Sr3Ta4O12 (Im-3), Zr substituting for Sr, 1 in 6 | r²SCAN | density of electronic states g(E) within roughly 0.4 eV on either side of the Fermi level: 0.275 states/eV per atom